Simulation summary

* bare monoclinic HfO2(-111), Hf atom (bonded to 4 N, and to 2 O of the surface) of intact adsorbed Hf(NEtMe)4, coverage 0.76 per nm²: PBEsol ΔSCF on r2SCAN+rVV10 geometries (remark: its lab check passed, but had no case like this; less sure for a transition metal in a compound) XPS chemical shift of Hf 4f7/2 from the substrate component -0.89 eV
* α-SiO<sub>2</sub>(0001) (quartz) with 9.7 geminal Si–OH groups per nm², Hf atom (bonded to 4 Cl, and to 2 O of the surface) of intact adsorbed HfCl4, 0.70 nm⁻² coverage: PBEsol ΔSCF on r2SCAN+rVV10 geometries (remark: not checked against measurements; less sure for a transition metal in a compound) hafnium 4f7/2 core-electron binding energy shift (ΔCEBE) from Hf bonded to 4 Cl in gaseous HfCl<sub>4</sub> -1.44 eV